OsHBr6 (C2/m) by TPSSh → magnetization M 0.00 Bohr magnetons per atom
Au2CrO2 (P-3m1), -0.5% equibiaxial strain in (0001) by MS-PBEl (remark: doubtful: the k-mesh, or the interpolation on it, may be too coarse) → magnetization M 0.54 Bohr magnetons per atom
NbNi2Ga (Fm-3m), same cell size and shape as VNi2Ga by r2SCAN+rVV10 → magnetization M 0.00 Bohr magnetons per atom
Y2CrN (R-3m), +3% biaxial strain parallel to (0001), zero out-of-plane strain by DFT (LDA) → magnetization M 0.98 Bohr magnetons per atom
MnHfO3 (R-3) by DFT-HSE06 → magnetization M 0.00 Bohr magnetons per atom
MnNbVO6 (P1), same cell size and shape as CuNbVO6 by DFT-HSE06 → magnetization M 0.56 Bohr magnetons per atom
BaRuPb2O6 (R-3), same cell size and shape as CaRuPb2O6 by DFT-HSE06 → magnetization M 0.20 Bohr magnetons per atom
ZrIrPtNi (Pmmm) by r2SCAN+rVV10 → magnetization M 0.15 Bohr magnetons per atom